Computed values

formula & symmetry & case & theory & remark & result \\
\hline
L12 PtNi$_{3}$ & Pm-3m, No. 221 & substitutional magnesium impurity at the platinum site, 1 out of 8 & OFR2 & doubtful: it includes the strain energy of another functional's geometry & substitution energy 0.1 eV \\
Au$_{2}$CuSn$_{3}$ (010) surface & Cmcm, No. 63 & d$_{slab}$ = 11.2 Å & r2SCAN+SOC & doubtful: it includes the strain energy of another functional's geometry & surface energy 0.7 J/m² \\